Simulation summary

low-density non-crystalline InGaZnO$_{4}$ (mass density 5.53 g/cm³), O atom (bonded to 2 Ga and 1 Zn; 3.40 Å from the defect) at interstitial H (charge -1; as a hydroxyl; nearest metals In at 2.5 Å, In at 2.7 Å, Ga at 2.9 Å, In at 3.0 Å and Ga at 3.0 Å) by r2SCAN (remark: such values missed their lab check; a learned potential made the glass; it may ionize in a larger cell; metals trap two of the electrons, and in HSE06 such forms are almost never as stable as charge +1) → ¹⁷O C_Q 5.04 MHz, η (EFG) 0.40